Computed values

compound  system  method  remark  initial-state Ga 1s XPS shift (std. dev. over atoms) [eV]  minimum initial-state Ga 1s binding energy shift relative to the mean [eV]  ΔBE_max(Ga 1s) (initial-state approximation, referenced to the site average) [eV]
InGaZnO4 (amorphous)  24 Ga atoms, quenched structure 7, no defects  r2SCAN  not checked against measurements; a learned potential made the glass  0.30  -0.47  0.64